Calculated properties

trigonal RbLiHgF₆ [P312, No. 149]; HISS (remark: doubtful: a missing or small moment may come from starting with too little spin, or none); minimum optical phonon frequency ω_min at the Γ point (imaginary modes negative) -3203 cm-1
cubic MgRhPdGa [F4̄3m, No. 216]; optB88-vdW; minimum optical phonon frequency ω_min at the Γ point (imaginary modes negative) 142.4 cm-1
monoclinic CaTa₂O₆ [C2/m, No. 12]; DFT-PBEsol; minimum optical phonon frequency ω_min at the Γ point (imaginary modes negative) 113.9 cm-1; ⟨ε_∞⟩ 4.003; mean long-wavelength refractive index 2.001
tetragonal RuPt [P4/nmm, No. 129]; vdW-DF-cx; minimum optical phonon frequency ω_min at the Γ point (imaginary modes negative) 85.22 cm-1
monoclinic Ca₃Sn₂PbTe₆ [C2/m, No. 12], biaxial ε_∥ = +0.5%, (001) plane; DFT-PBEsol; minimum optical phonon frequency ω_min at the Γ point (imaginary modes negative) 24.77 cm-1
hexagonal InGaBP₃ [P6₃mc, No. 186], ε_biax = -3% in the (0001) plane, all other strains zero; DFT-PBEsol; minimum optical phonon frequency ω_min at the Γ point (imaginary modes negative) 33.86 cm-1
tetragonal K₂AlGaTe₄ [I4̄2m, No. 121]; SevenNet-0 (machine-learned potential); minimum optical phonon frequency ω_min at the Γ point (imaginary modes negative) 48.31 cm-1
tetragonal BaMgGa₃ [I4̄m2, No. 119]; DFT-r2SCAN; minimum optical phonon frequency ω_min at the Γ point (imaginary modes negative) 82.97 cm-1
tetragonal V₄GaGe [P4/mmm, No. 123]; MACE-MPA-0 (machine-learned potential); minimum optical phonon frequency ω_min at the Γ point (imaginary modes negative) 117.5 cm-1
tetragonal Hf₃CB₂ [I4/mmm, No. 139]; DFT-PBEsol; minimum optical phonon frequency ω_min at the Γ point (imaginary modes negative) 110.0 cm-1; phonon resistivity ρ_ph perpendicular to c at T = 300 K 8.245 μΩ cm; c-axis ρ_e-ph at 300 K 8.725 μΩ cm; electron-phonon mass enhancement parameter λ 0.331; electron mean free path λ (300 K) 11.23 nm
monoclinic YNbSe₄ [C2/c, No. 15], biaxial ε_∥ = +1%, (010) plane; DFT-PBEsol; minimum optical phonon frequency ω_min at the Γ point (imaginary modes negative) 43.74 cm-1
monoclinic BaSr₂CaSe₄ [P2/m, No. 10], uniaxial strain ε = -3% along [100]; rev-vdW-DF2; minimum optical phonon frequency ω_min at the Γ point (imaginary modes negative) 59.98 cm-1